First-principles data

According to HSE06 hybrid DFT, Ru2PuSi2(100) surface (I4/mmm, tetragonal) (4.1 Å film) has an average DOS within approximately ±0.2 eV of the Fermi level of 0.446 states/eV per atom and a spin polarization around the Fermi energy of 10.34 %. According to HSE06 hybrid DFT, Ga5FeRu4(110) surface (P4/mmm, tetragonal) (4.2 Å film) (remark: doubtful: it includes the strain energy of another functional's geometry) has a specific surface energy of 1.7 J/m². At the DD-RSH-CAM level, a neutral Ca-site vacancy in In2CaO4 (Cmcm, orthorhombic) (28-atom cell) shows a theoretical occupied-unoccupied gap of 1.868 eV, a total spin magnetic moment of the cell of 2 μ_B and a maximum atom-resolved spin moment of 0.895 μ_B. At the DFT (PBEsol) level, MnCaF6 (Fm-3m, cubic) shows a theoretical largest energy gap near the Fermi level of 2.358 eV and a theoretical occupied-unoccupied gap of 2.358 eV. According to HSE12, Sn2Zr6O (P4/mnc, tetragonal) has an average DOS within approximately ±0.4 eV of the Fermi level of 0.427 states/eV per atom. At the r2SCAN+SOC level, Ti4Ta4C7N (Fdd2) (far pair) (remark: doubtful: it includes the strain energy of another functional's geometry) shows a binding energy E_b of the defect pair (negative for attraction) of 0.080 eV. At the HSE06 hybrid DFT level, SnIn2Rh2(10-10) surface (P-3m1, trigonal) (7.7 Å film) shows an average DOS within approximately ±0.2 eV of the Fermi level of 0.399 states/eV per atom. At the r2SCAN meta-GGA level, Mn replacing Cr in CrMgRbF6 (P312, trigonal) (1 in 6) shows a substitution energy of 1.3 eV. At the HSE06 hybrid DFT level, Y3PO3 (P-1, triclinic) shows a theoretical largest energy gap near the Fermi level of 2.125 eV and a theoretical occupied-unoccupied gap of 2.125 eV. At the HSE06 hybrid DFT level, Tl2Na3Br5(100) surface (C2/m, monoclinic) (12.6 Å film) shows an average nearest-neighbor distance ⟨d_NN⟩ of 2.921 Å, a separation of the film's two opposite outermost atomic planes of 11.00 Å and a closest atom–atom distance of 2.703 Å. At the HSE06 hybrid DFT level, Al3Mn4Ta(110) surface (P4/mmm, tetragonal) (6.3 Å film) (remark: doubtful: it includes the strain energy of another functional's geometry) shows a specific surface energy of 1.6 J/m². At the DFT-LDA level, an isolated sheet of CoPS3 (C2/m, monoclinic) (1 layer) shows an average DOS within approximately ±0.2 eV of the Fermi level of 0.475 states/eV per atom. At the rev-vdW-DF2 level, the (11-20) surface of BaPdZn2 (R3m) (8.8 Å film) (remark: doubtful: it includes the strain energy of another functional's geometry) shows a specific surface energy of 0.8 J/m². At the BLYP level, GaAgPt2 (P4/mmm, tetragonal) shows an average DOS within approximately ±0.4 eV of the Fermi level of 0.255 states/eV per atom. According to BLYP, K replacing Li (site 1 of 2) in IrLi3O4 (P-1, triclinic) (1 in 18) (remark: doubtful: the moment doesn't fit the electron count, so bands are partly filled on this k-mesh) has a total spin magnetic moment of the cell of 1.329 μ_B and a maximum atom-resolved spin moment of 0.928 μ_B. According to HSE06 hybrid DFT, Zr2Ti2Si3GeTe4 (Fmm2) (remark: doubtful: it relaxed to a cell whose proportions differ from the given one's by over 8%) has a theoretical E_g of 0.0 eV. At the r2SCAN meta-GGA level, Si replacing Sn in SnCuPdSc (F-43m, cubic) (1 in 8) shows a substitution energy of 0.1 eV. According to HSE12s, Li replacing In (4-fold site) in In7Pt3 (Im-3m, cubic) (1 in 28) has an average DOS within approximately ±0.4 eV of the Fermi level of 0.229 states/eV per atom. According to r2SCAN meta-GGA, P replacing S (site 4 of 4) in ZnHg2S2Se (Cm, monoclinic) (1 in 12) has a substitution energy of 1.8 eV. According to r2SCAN meta-GGA, CrYLaN4(100) surface (P21/m, monoclinic) (10.5 Å film) has a specific surface energy of 1.3 J/m². According to DFT (PBEsol), Rb3CsOBr2 (Immm, orthorhombic) (remark: doubtful: the gap is so narrow that the bands may be inverted) has an electron effective mass m* of 0.37 m₀. According to PET-OMat-S+D3(BJ) (machine-learned potential), Cd substituting for Ca in CaHfN2 (R-3m) (1 in 16) has a substitution energy of 3.2 eV. At the PET-MAD-S 1.6 (machine-learned potential) level, Ca3Sr7(001) surface (P-1, triclinic) (10.2 Å film) shows a specific surface energy of 0.5 J/m². At the PET-OMAD-S (machine-learned potential) level, As replacing Sb (5-fold site) in Cu2LaSb2 (Cmme, orthorhombic) (1 in 12) shows a substitution energy of -0.4 eV.